First-principles data

Compound & Symmetry & System & Functional & Calculated min. direct gap [eV] \\
\hline
Ga$_2$S$_2$Te & #109 & -3% biaxial strain in the (110) plane & DFT-HSE06 & 2.954 \\
C3BrN & P21/m & at 3 GPa & DD-r2SCANH & 5.356 \\
Ag$_2$TlNbO$_4$ & #121 & - & MS-PBEl & 2.335 \\
C$_{15}$H$_{10}$Se$_2$ & #2 & - & DD-r2SCANH & 2.616 \\